Simulation summary

Calculations on the Be1 P2 Sr2 (100) surface in No. 36 (film thickness 5.9 Å) with PBEsol yield a surface energy per unit area of 0.9 J m⁻².
With vdW-DF, we obtain for the cuprite Cu2O (311) surface (film thickness 3.8 Å) (remark: doubtful: it includes the strain energy of another functional's geometry) a surface energy per unit area of 1.1 J m⁻².